{"formula": "θ-TaN", "sg": "P-6m2", "case": "B on N's site", "xc": "r²SCAN", "remark": "not checked against measurements", "lowest principal value of the force dipole tensor (positive when it dilates the crystal) [eV]": 5.6, "middle principal value of the elastic dipole tensor P_ij (positive = expands the crystal) [eV]": 9.5, "highest principal component of the elastic dipole tensor, P_max (positive for expansion of the host) [eV]": 9.5}